When Bi2MgTiO6 (01-12) (R3, No. 146) is calculated with r2SCAN, the E_surf is 0.72 J/m2.
When Zr6ON (R32) is calculated with r2SCAN, the cell volume per atom is 18.1 A^3/atom.
When In4AsP3 (I-42m) is calculated with r²SCAN+rVV10, the net magnetic moment μ is 0.00 μB per atom.
When Mg2ScCr3S8 (R-3m) is calculated with r2SCAN, the cell volume per atom is 19.5 A^3/atom.